Computed values

Compound & Case & Functional & Remark & ¹⁷O quadrupole coupling constant (C_Q) [MHz] \\
\hline
amorphous InGaZnO4 (cooled at 270 K/ps) & O atom (bonded to 1 In, 1 Ga and 2 Zn; 3.71 Å from the defect) at interstitial H (charge -1; as a hydroxyl; nearest metals Ga at 2.3 Å, Ga at 2.6 Å, In at 2.9 Å, Ga at 2.9 Å and Zn at 3.0 Å) & HSE06 on r2SCAN geometries & such values missed their lab check; a learned potential made the glass; metals trap two of the electrons, and in HSE06 such forms are almost never as stable as charge +1; includes a lasting rearrangement of the glass & 3.44 \\